1. BaZnVF7 in P21/c: r2SCAN+U nearest-neighbour bond length d(V–F) 1.87 Å, nearest-neighbour bond length d(Zn–F) 1.91 Å, nearest-neighbour bond length d(Ba–F) 2.64 Å
2. Cl₄MnNa in C2/c: r2SCAN+U+rVV10 nearest-neighbour bond length d(Mn–Cl) 2.29 Å, nearest-neighbour bond length d(Na–Cl) 2.74 Å
3. CuMnPdRh in Pma2: r2SCAN nearest-neighbour bond length d(Rh–Cu) 2.57 Å, nearest-neighbour bond length d(Mn–Rh) 2.58 Å, nearest-neighbour bond length d(Pd–Cu) 2.58 Å
4. F₇O₅V₄ in P1: r2SCAN+U nearest-neighbour bond length d(V–O) 1.60 Å, nearest-neighbour bond length d(V–F) 1.90 Å
5. RuIrS4 in P21/c: r2SCAN nearest-neighbour bond length d(Ru–S) 2.33 Å, nearest-neighbour bond length d(Ir–S) 2.34 Å, shortest S–S distance 2.34 Å
6. Bi₂CoGaO₆ in Cm: r2SCAN+U nearest-neighbour bond length d(Co–O) 1.74 Å, nearest-neighbour bond length d(Ga–O) 1.82 Å, nearest-neighbour bond length d(Bi–O) 2.21 Å
7. ScHf3Te8 in R-3m: r2SCAN+rVV10 nearest-neighbour bond length d(Hf–Te) 2.87 Å, nearest-neighbour bond length d(Sc–Te) 2.90 Å
8. AlO₉Sr₃Ti₂ in P-3m1: r2SCAN nearest-neighbour bond length d(Al–O) 1.91 Å, nearest-neighbour bond length d(Ti–O) 1.93 Å, nearest-neighbour bond length d(Sr–O) 2.73 Å
9. Al₃Ir₄Zn in R-3m: r2SCAN nearest-neighbour bond length d(Ir–Al) 2.56 Å, nearest-neighbour bond length d(Ir–Zn) 2.60 Å
10. CH₆Cl₃PZn in P1: r2SCAN+rVV10 nearest-neighbour bond length d(C–H) 1.09 Å, nearest-neighbour bond length d(P–H) 1.40 Å, nearest-neighbour bond length d(Zn–Cl) 2.21 Å
11. Al₁₃Mn₂ in P-1: r2SCAN nearest-neighbour bond length d(Mn–Al) 2.44 Å, shortest Al–Al distance 2.53 Å
12. AlGeW₆ in Pm-3: r2SCAN shortest W–W distance 2.48 Å, nearest-neighbour bond length d(W–Al) 2.78 Å, nearest-neighbour bond length d(W–Ge) 2.78 Å
13. AgPd₁₂Zr₃ in P4/mmm: r2SCAN nearest-neighbour bond length d(Zr–Pd) 2.74 Å, shortest Pd–Pd distance 2.81 Å, nearest-neighbour bond length d(Pd–Ag) 2.82 Å
14. AgGa₄Mg in P2/m: r2SCAN nearest-neighbour bond length d(Ag–Ga) 2.81 Å, shortest Ga–Ga distance 2.84 Å, nearest-neighbour bond length d(Mg–Ga) 2.93 Å
15. AgBi₂InS₅ in Cmc2₁: r2SCAN nearest-neighbour bond length d(Ag–S) 2.52 Å, nearest-neighbour bond length d(Bi–S) 2.57 Å, nearest-neighbour bond length d(In–S) 2.57 Å
16. ReRuV₂ in P4/mmm: r2SCAN nearest-neighbour bond length d(V–Re) 2.59 Å, nearest-neighbour bond length d(V–Ru) 2.61 Å
17. Cu₃F₁₂Rb₄Tl in Im-3m: r2SCAN+U nearest-neighbour bond length d(Cu–F) 1.90 Å, nearest-neighbour bond length d(Tl–F) 2.32 Å, nearest-neighbour bond length d(Rb–F) 2.99 Å
18. AuNiSn₄ in P2₁/c: r2SCAN nearest-neighbour bond length d(Ni–Sn) 2.49 Å, nearest-neighbour bond length d(Au–Sn) 2.76 Å
19. W2Al3Ge in P1: r2SCAN shortest Al–Al distance 2.61 Å, nearest-neighbour bond length d(Al–Ge) 2.62 Å, nearest-neighbour bond length d(W–Ge) 2.62 Å, nearest-neighbour bond length d(W–Al) 2.63 Å
20. Au₄Ca₇Sr₃ in C2/m: r2SCAN nearest-neighbour bond length d(Ca–Au) 2.99 Å, nearest-neighbour bond length d(Sr–Au) 3.41 Å
21. YRh2Ga2 in P4/nmm: r2SCAN nearest-neighbour bond length d(Rh–Ga) 2.42 Å, nearest-neighbour bond length d(Y–Rh) 3.15 Å
22. TiTaCo2Ir2Zn2 in P-4m2: r2SCAN nearest-neighbour bond length d(Co–Zn) 2.60 Å, nearest-neighbour bond length d(Ir–Zn) 2.60 Å, nearest-neighbour bond length d(Ti–Co) 2.60 Å, nearest-neighbour bond length d(Ti–Ir) 2.60 Å, nearest-neighbour bond length d(Ta–Ir) 2.62 Å
23. Ba₃N₄Np in Pmn2₁: r2SCAN nearest-neighbour bond length d(Np–N) 1.99 Å, nearest-neighbour bond length d(Ba–N) 2.75 Å
24. lithium manganate in C2/m: r2SCAN+U nearest-neighbour bond length d(Mn–O) 1.90 Å, nearest-neighbour bond length d(Li–O) 1.97 Å
25. CaRh2Al2 in P4/mbm: r2SCAN nearest-neighbour bond length d(Rh–Al) 2.60 Å, nearest-neighbour bond length d(Ca–Rh) 2.82 Å
26. Lu₂O₆Pu in Immm: r2SCAN nearest-neighbour bond length d(Pu–O) 2.13 Å, nearest-neighbour bond length d(Lu–O) 2.25 Å
27. GeTeTi in P4/nmm: r2SCAN+rVV10 shortest Ge–Ge distance 2.57 Å, nearest-neighbour bond length d(Ti–Ge) 2.73 Å, nearest-neighbour bond length d(Ti–Te) 2.85 Å
28. Cs3Ca2Br3Cl4 in Immm: r2SCAN+rVV10 nearest-neighbour bond length d(Ca–Cl) 2.67 Å, nearest-neighbour bond length d(Ca–Br) 2.82 Å, nearest-neighbour bond length d(Cs–Cl) 3.39 Å, nearest-neighbour bond length d(Cs–Br) 3.68 Å
29. MgMn₂O₈V₂ in Amm2: r2SCAN+U nearest-neighbour bond length d(V–O) 1.65 Å, nearest-neighbour bond length d(Mg–O) 1.95 Å, nearest-neighbour bond length d(Mn–O) 2.09 Å
30. vanadium(III) metaphosphate in P2₁2₁2₁: r2SCAN+U nearest-neighbour bond length d(P–O) 1.48 Å, nearest-neighbour bond length d(V–O) 1.97 Å
31. Na₅Sn₂ in R-3m: r2SCAN shortest Sn–Sn distance 2.98 Å, shortest Na–Na distance 3.16 Å
32. H₆O₆P₃Yb in C2/m: r2SCAN+rVV10 nearest-neighbour bond length d(H–P) 1.40 Å, nearest-neighbour bond length d(P–O) 1.51 Å, nearest-neighbour bond length d(Yb–O) 2.19 Å